Calculated properties

NbW2Ga6 (C222, no. 21), lattice fixed to that of NbW2Al6; r2SCAN; N(E) within ~0.2 eV of EF: 0.622 states/eV per atom